Calculated properties

With LAK, we obtain for NiGe (P63/mmc) a density of states within about 0.2 eV of the Fermi energy of 0.448 states/eV per atom and a Fermi velocity averaged over the Fermi surface of 7.471 10⁵ m/s.
With MACE-MPA-0 (machine-learned potential), we obtain for MnFe2Ni9 (P4/mmm) (+1.5% biaxial strain parallel to (001)) an average volume per atom of 11 Å³/atom.